Computed values

Na5SiAs3 (P21/c) was studied in DFT-HSE06, where its calculated band-gap energy equals 1.6 eV.